First-principles data

[r2SCAN on r2SCAN+rVV10 geometries] bare monoclinic HfO2(001), Hf atom (bonded to 4 N, and to 2 O of the surface) of intact adsorbed Hf(NMe2)4, coverage 0.95 per nm² (remark: the surface is metastable, as it has a lower form; partly dissociated, with a bond stretched by over 18%; includes a rearrangement of the slab): Hf Bader charge (ground state) = 2.47 e, Bader charge on core-ionised Hf, counting the hole's positive charge = 2.48 e, Bader electrons gained by the adsorbate upon core-hole creation (overestimates the charge transfer) = 0.27